{"formula": "EuPSe₃", "sg": "P2₁/c", "xc": "r²SCAN+rVV10", "mean Bader basin volume (Eu) [Å³]": 20.8, "mean Bader basin volume (P) [Å³]": 14.6, "mean Bader basin volume (Se) [Å³]": 31.1}